When an In atom (neighbours O at 2.06, 2.10, 2.13, 2.18 and 2.21 Å; nearest metal Zn at 3.09 Å; 2.35 Å from the defect) at an O vacancy (charge +1; the missing O was bonded to 2 In, 1 Ga and 1 Zn; nearest metals Zn at 2.2 Å, In at 2.3 Å, In at 2.3 Å, Ga at 2.5 Å and Zn at 3.3 Å) in InGaZnO4 (amorphous) is calculated with LAK on r²SCAN geometries (remark: a learned potential made the glass; the structure isn't a minimum in HSE06; it may ionize in a larger cell; this form is never the stable one in HSE06), the local s spin magnetization inside the PAW sphere is 0.003 electrons, the p contribution to the atom's net spin in its projector augmented-wave (PAW) sphere is -0.002 electrons and the net spin of d character in the atom's projector augmented-wave sphere is 0.000 electrons.